B2 RuTi, Nb substitutional on Ru (Nb_Ru), 1 out of 16 by HSE12s → DOS near EF (about ±0.4 eV) 0.327 states/eV per atom
CdHg₂Te₆Zn₃ (Pm, #6), neutral Cd antisite on the Te site (Cd_Te) (site 1 of 6), calculated in a cell of 24 atoms by DFT (PBEsol) → computed energy separation between the highest filled and lowest empty states 0.000 eV
Hf₃Pb (Pm3̄m, #221) by BEEF-vdW → volume 23 Å³ per atom
CrTi2Ge2 (P4/mbm), W substituting for Ti, 1 in 12 by DFT (r2SCAN) → unit-cell parameter a 6.411 angstrom, lattice parameter c 3.608 angstrom, ⟨d⟩ from the doped site to its 6 NNs 2.638 angstrom, volumetric strain based on volume per atom -0.233 %
CsRb₃SSe₄Te (Cm, #8) by MACE-MPA-0 (machine-learned potential) → E_f -0.8 eV per atom
Au₃O₂Rb₅ (Pbam, #55), (100) face, film thickness 7.3 Å by hybrid DFT (HSE06) → computed band gap Eg 1.8 eV
LaO₁₂Sc₄Y₃ (Pm, #6) by DFT (r2SCAN) → unit-cell parameter a 5.485 angstrom, b 7.959 angstrom, lattice parameter c 5.741 angstrom
Pt₂Ta (I4/mmm, #139), Co substitutional on Pt (Co_Pt), 1 out of 18 by DFT (PBEsol) → substitutional energy 1.0 eV
C₄Hf₃W (C2/m, #12) by hybrid DFT (HSE06) → volume 12 Å³ per atom
Al₂Fe₃Si₃ (P1̄, #2), W substitutional on Fe (W_Fe) (8-fold site), 1 out of 12 by DFT (r2SCAN) → substitutional energy 0.8 eV
D022 TiAl3 (I4/mmm) by optB88-vdW → DOS near EF (about ±0.4 eV) 0.460 states/eV per atom
Cl₆Fr₂InSc (Fm3̄m, #225), (110) face, film thickness 7.7 Å by hybrid DFT (HSE06) → computed band gap Eg 4.6 eV
SnGeSi10 (P3m1), Al substituting for Si (site 9 of 10), 1 in 40 by DFT (r2SCAN) → computed energy separation between the highest filled and lowest empty states 0.000 eV
M-type GdO₄Ta, S substitutional on O (S_O) (4-fold site), 1 out of 16 by DFT (PBEsol) → substitutional energy 4.1 eV
Na2AgTlF6 (R3), neutral Tl vacancy, 40-atom cell, from the pure elements by SCAN (remark: doubtful: it includes the strain energy of another functional's geometry) → ΔEf 3.5 eV
Au₂MgZn (Immm, #71) by hybrid DFT (HSE06) → volume 17 Å³ per atom
Ag₂F₄Pd (P2₁/c, #14), (010) face, film thickness 8.7 Å by hybrid DFT (HSE06) (remark: doubtful: it includes the strain energy of another functional's geometry) → surface energy 0.2 J m-2
As₂BiK₄Mg₄Sb (I4mm, #107) by DFT (PBEsol) (remark: doubtful) → static k value 13
PbO2 (Pnma), Br substituting for O (4-fold site), 1 in 16 by hybrid DFT (HSE06) → substitutional energy 1.8 eV
Bi₃InTe₆ (Cm, #8), Ge substitutional on Bi (Ge_Bi) (site 3 of 3), 1 out of 9 by DFT (LDA) (remark: doubtful: it includes the strain energy of another functional's geometry) → substitutional energy 0.6 eV
HfSn2S3Se3, Pb substituting for Sn (next to 4 S and 2 Se) in a sheet, 16.7% Pb by DFT (r2SCAN) → VBM depth below vacuum 6.4 eV
Cd₂SSe (P4̄m2, #115), Te substitutional on Se (Te_Se), 1 out of 8 by DFT (PBEsol) → computed largest energy gap near the Fermi level 0.594 eV, computed energy separation between the highest filled and lowest empty states 0.594 eV
rhombohedral Al4C3 (R-3m), S substituting for C (6-fold site), 1 in 21 by r²SCAN+D3(BJ)-ATM → computed largest energy gap near the Fermi level 1.274 eV, computed energy separation between the highest filled and lowest empty states 0.000 eV [observed: undoped Al4C3 (R-3m): band gap 2.0 eV (approximate value)]
Mg₂N₃Ta (C2/m, #12), (010) face, film thickness 4.6 Å by HISS+SOC (remark: doubtful: it includes the strain energy of another functional's geometry) → surface energy 4.0 J m-2